{"formula": "OH-terminated amorphous SiO2 (4.1 OH nm⁻²)", "case": "reaction O-[C2H6ClSi]* + HfCl4 → O-HfCl3* + [C2H6ClSi]Cl at a full inhibitor layer of dichlorodimethylsilane (bound by SiMe2Cl2 + H* → SiC2H6Cl* + HCl; 2.8 per nm²), 1.45 nm² supercell", "xc": "ωB97M-V//r2SCAN+rVV10", "remark": "not checked against measurements; one patch of a glass that a learned potential made; the slab has a lower form", "TS energy relative to separated reactants [eV]": 1.24, "activation energy Ea referenced to the adsorbed state [eV]": 1.82, "ΔE, separated reactants → adsorbed products [eV]": -0.02, "energy of the separated products relative to the separated reactants [eV]": 0.45}
{"formula": "amorphous Si3N4, surface groups: 4.3 NH2/nm² + 4.3 NH/nm²", "case": "reaction RuO4 → RuO4* (in which the surface's Si-N bond parts) at a full inhibitor layer of benzotriazole (bound by benzotriazole + NH2* → C6H4N3* + NH3; 3.4 per nm²), less one molecule per cell,, 1.16 nm² supercell", "xc": "optB88-vdW//r2SCAN+rVV10", "remark": "not checked against measurements; from a constrained structure, not a true saddle; its edge-sharing tetrahedra may be unusually reactive; one patch of a glass that a learned potential made; the slab has a lower form", "TS energy relative to separated reactants [eV]": 3.80, "activation energy Ea referenced to the adsorbed state [eV]": 4.61, "increase in TS energy caused by the inhibitor, relative to the uninhibited surface, each at its best site [eV]": 3.61}
{"formula": "clean ruthenium (0001) surface", "case": "reaction AlMe3 → AlMe2* + Me* (AlMe3 = trimethylaluminium) at a full inhibitor layer of bis(dimethylamino)dimethylsilane (bound by SiMe2(NMe2)2 → SiC6H17N2* + ½ H2; 1.9 per nm²), 1.57 nm² supercell", "xc": "rev-vdW-DF2//r2SCAN+rVV10", "remark": "not checked against measurements; from a constrained structure, not a true saddle; the inhibitors move aside, over an unknown barrier; the top may be a constrained point on the way into the layer", "TS energy relative to separated reactants [eV]": -0.03}